First-principles data

thermal ALD Ru on Ru(0001), pulse sequence RuOF4 → HI → H2 (doses: 10 Pa for 2 s then 100 Pa for 10 s then 100 Pa for 10 s, with 5 s purges) was studied in a mean-field microkinetic model on r2SCAN+rVV10//rev-vdW-DF2 (worse than guessing on published processes) (remark: this model missed its lab check; depends on steps whose barriers are unknown; self-limited growth), where its net growth per cycle (GPC) of Ru at 400 °C equals 0.60 atoms/nm².

the [RuCl2(CO)3]2/SiH3CH3 thermal ALD process for RuSi on Ru/Si-terminated RuSi(110) (CsCl structure) (doses: 10 Pa for 2 s then 100 Pa for 10 s, with 5 s purges) was studied in a mean-field microkinetic model on rev-vdW-DF2 (worse than guessing on published processes) (remark: this model missed its lab check; growth from the precursor alone may be false; the model has no sink for the precursor's carbon, so any that stays limits growth; saturation is unsure, as dense layers rebuild the surface; no growth of RuSi, with solid C favoured; that may be false, as this functional puts deposition too far uphill; the outcome rests on a by-product's vapour pressure, which is very unsure), where its net growth per cycle (GPC) of Ru at 400 °C equals 0.00 atoms/nm² and its net growth per cycle (GPC) of Si at 400 °C equals 0.00 atoms/nm².